Computed values

Compound  Case  Theory  Remark  Harmonic frequency [1/cm]
hydroxyl-terminated monoclinic HfO$_{2}$(-111) with 2.3 terminal and 2.3 bridged OH per nm²  band of the symmetric Si-C stretch of CH3 bonded to Si (one mode per cell) at the reacting site after the step O-H* + SiMe3Cl → O-SiMe3* + HCl, supercell cross-section 1.3 nm²  rev-vdW-DF2  such values missed their lab check in r2SCAN+rVV10; the product may have lower forms  603